{"compound": "monoclinic Ga2O3", "system": "iron substitutional on gallium (Fe_{Ga}), octahedrally coordinated Ga site, +1 charge state, spin with 2 unpaired electrons", "method": "PBEsol", "minimum iron–oxygen separation r_min [Å]": 1.85, "d(Fe–O) for the 2nd–3rd nearest O atoms [Å]": 1.87, "d(Fe–O) for the 4th nearest O atom [Å]": 1.90, "distance from Fe to each of its 5th through 6th closest O neighbors [Å]": 1.98}